- Ho2Ag4InAl in P4/mmm: r²SCAN (remark: 4f moments left out) magnetic moment 0.00 μB per atom
- RbKPdTe2 in Imm2: HSE calculated band gap 1.01 eV
- Ba2NI in P-3m1: QSGW calculated band gap 3.20 eV
- RbAuO in I4/mmm: HSE calculated band gap 2.70 eV